With DFT (PBEsol), we obtain for h-BN-like AlN with 16.7% La substitution on the cation sublattice, layers constrained to be planar (Al40La8N48 SQS supercell, one configuration, coherent with wurtzite (0001) at +1% biaxial strain) (remark: not checked against measurements) a cell parameter a of 3.283 angstrom and a c-axis lattice parameter of 4.932 angstrom.

Calculations on wurtzite-structure AlN with 12.5% cation-site occupancy by zirconium and 4.17% charge-compensating metal-site vacancies (fully relaxed, single Al40Zr6N48 SQS) with r2SCAN+rVV10 (remark: not checked against measurements) yield a cell parameter a of 3.183 angstrom and a c-axis lattice parameter of 4.966 angstrom.

With r2SCAN meta-GGA, we obtain for B3-type Al0.75Sc0.25N:Ge with cation-site occupancies of 6.25% Ge and 2.08% compensating vacancies (fully relaxed, single Al32Sc12Ge3N48 SQS) (remark: not checked against measurements) a cell parameter a of 4.506 angstrom.

With r2SCAN+rVV10, we obtain for polar orthorhombic (Pca21) HfO2 with Si on 6.25% of the cation sites ((111) film at -2% biaxial strain, one quasi-random Hf30Si2O64 cell) (remark: not checked against measurements) a cell parameter a of 5.241 angstrom, a b lattice parameter of 4.948 angstrom and a c-axis lattice parameter of 4.985 angstrom.

With DFT-LDA, we obtain for wz-Al0.75Sc0.25N containing compensating V_cation (2.08% of cation sites) and V_N (2.08% of N sites) (fully relaxed, single Al35Sc12N47 SQS) a cell parameter a of 3.217 angstrom and a c-axis lattice parameter of 4.902 angstrom.

With r2SCAN+rVV10, we obtain for Ca+Zr co-substituted Al0.75Sc0.25N in the zinc blende structure (cation site fractions: Ca 4.17%, Zr 4.17%) (fully relaxed, single Al32Sc12Zr2Ca2N48 SQS) (remark: not checked against measurements) a cell parameter a of 4.550 angstrom.

With r2SCAN+rVV10, we obtain for wurtzite GaN with Ca on 8.33% of the cation sites and Zr on 8.33% of the cation sites ((0001) film at +2% biaxial strain, one quasi-random Ga40Ca4Zr4N48 cell) (remark: not checked against measurements) a cell parameter a of 3.331 angstrom and a c-axis lattice parameter of 5.149 angstrom.

With DFT (PBEsol), we obtain for cubic (zinc blende) GaN with 12.5 cation% substitutional Be and compensating N vacancies (4.17% of N sites) (fully relaxed, single Ga42Be6N46 SQS) (remark: not checked against measurements) a cell parameter a of 4.457 angstrom.

With r2SCAN meta-GGA, we obtain for a random zinc-blende Cd0.5Zn0.5Te alloy a cell length a of 6.333 angstrom, an average Cd-Te bond length of 2.824 angstrom and an average Te-Zn bond length of 2.667 angstrom.

With DFT-LDA, we obtain for perovskite-phase CaTiO3 with 1 yttrium and 1 tantalum co-substituted for titanium in every 8 formula units (most favorable arrangement found, cell and ions relaxed, space group P1, referred to pseudo-cubic axes a ≤ b ≤ c) (remark: not checked against measurements) a lattice parameter along the a axis of 3.818 angstrom, a b-axis lattice constant of 3.819 angstrom, a c-axis lattice constant of 3.838 angstrom, a volume per f.u. of 55.93 Å^3, an average M–X–M angle between connected octahedra of 149.7 degrees and a max. cell-angle deviation from 90° of 1.6 degrees.

Calculations on h-BN-like GaN with 8.33% Dy substitution on the cation sublattice, layers constrained to be planar (fully relaxed, single Ga44Dy4N48 SQS) with DFT-LDA (remark: not checked against measurements) yield a cell parameter a of 3.341 angstrom and a c-axis lattice parameter of 4.665 angstrom.

With DFT (PBEsol), we obtain for CaTiO3 perovskite ((111) film at +2% biaxial strain, space group Pc, pseudocubic axes a ≤ b ≤ c) (remark: not checked against measurements) a lattice parameter along the a axis of 3.826 angstrom, a b-axis lattice constant of 3.826 angstrom, a c-axis lattice constant of 3.852 angstrom, a volume per f.u. of 56.35 Å^3, an average M–X–M angle between connected octahedra of 153.8 degrees and a max. cell-angle deviation from 90° of 1.6 degrees.